Computed values

crystal  system  method  remark  lower end of the estimated range of log10 of the TiN(100) versus SiO2 uptake-rate ratio at 150 °C  lower end of the estimated range of log10 of the TiN(100) versus SiO2 uptake-rate ratio at 250 °C  lower end of the estimated range of log10 of the TiN(100) versus SiO2 uptake-rate ratio at 350 °C  log10(r_TiN(100)/r_SiO2) upper bound (150 °C)  log10(r_TiN(100)/r_SiO2) upper bound (250 °C)  log10(r_TiN(100)/r_SiO2) upper bound (350 °C)
bare TiN(100) versus amorphous SiO2 with 4.1 OH per nm²  initial uptake of tricarbonyl(trimethylenemethane)ruthenium after the inhibitor benzenethiol (100 Pa; a full layer wherever it stays), precursor at 10 Pa  transition-state theory on r²SCAN+rVV10 (no better than guessing on published processes)  this method missed its lab check on sticking probabilities; first steps on ideal surfaces, not a film's selectivity; one patch of a glass that a learned potential made; the limits are for a further step that takes 1 s or no time; the reference surface relaxed to a lower form; the slab has a lower form; this approach missed its lab check on selectivity; uptake on TiN(100) is rough  -10.7  -8.8  -7.5  -8.2  -5.2  -2.5